| formula | space group | system | theory | remark | result |
|---|---|---|---|---|---|
| KHgF3 | R3c | - | r²SCAN | - | calculated E<sub>g</sub> 1.60 eV |
| MnTiV<sub>4</sub>O<sub>14</sub> (manganese titanium vanadium oxide) | P-1, #2 | - | r²SCAN+U | the magnetic order is undecided | maximum local magnetic moment 2.54 μ_B; saturation magnetization 0.11 T; FM stabilisation energy against the most favourable competing order 0.0 meV per magnetic atom |
| NbFeAl intermetallic | Imma, #74 | - | r²SCAN | - | current spin polarisation (positive for majority spin) 0.00 %; lowest Drude plasma frequency in any crystal direction 1.84 eV; ω<sub>p</sub> (maximum over directions) 2.18 eV; resistivity scaling figure of merit ρ<sub>0</sub> × λ 26.0 10⁻¹⁶ Ω m²; best-axis ρλ product 23.4 10⁻¹⁶ Ω m²; resistivity–mean free path product along the least favorable axis 30.4 10⁻¹⁶ Ω m² |
| Li2CaZrF8 | I-4 | - | HSEsol | - | calculated E<sub>g</sub> 8.71 eV |
| SrTh<sub>5</sub>Sb<sub>3</sub> (strontium thorium antimonide) | I4/mmm, #139 | - | r²SCAN+rVV10 | - | bulk modulus B<sub>0</sub> 71 GPa |
| Sr4Ti3GeO12 | Im-3m | (110) surface | r²SCAN | - | surface energy σ 1.38 J/m² |
| NbPtAl intermetallic | P6<sub>3</sub>/mmc, #194 | (10-12) face | r²SCAN | - | E<sub>vac</sub> − E<sub>F</sub> 4.48 eV |
| SrYScO<sub>4</sub> (strontium yttrium scandium oxide) | Pnma, #62 | - | HSE06 | - | calculated direct gap E<sub>g</sub>^dir 5.27 eV; calculated band gap with SOC 5.27 eV |
| Co<sub>2</sub>NiGe<sub>3</sub> (cobalt nickel germanide) | Pnma, #62 | (011) face, slab: large | BEEF-vdW, on RPBE's structures | relaxed again to a b axis 7% longer than its try's | E<sub>ads</sub>(H) from BEEF-vdW -0.24 eV; E<sub>ads</sub>(Cl) from BEEF-vdW -0.97 eV; BEEF-vdW adsorption energy difference (H minus Cl) 0.72 eV |
| RaSnO<sub>3</sub> (radium tin oxide) | P6<sub>3</sub>/mmc, #194 | - | r²SCAN | - | rigidity modulus 80 GPa; Young's modulus E 201 GPa |
| Ag<sub>2</sub>BiCu<sub>4</sub>O<sub>8</sub> (silver bismuth copper oxide) | C2/m, #12 | - | r²SCAN | - | atomic volume 14.5 Å³/atom |
| Te<sub>2</sub>SO<sub>7</sub> | Pmn2<sub>1</sub>, #31 | - | r²SCAN+D4 | - | exfoliation energy 43.8 meV/Å^2; exfoliation energy E<sub>exf</sub> (dispersion term omitted) 29.5 meV/Å^2 |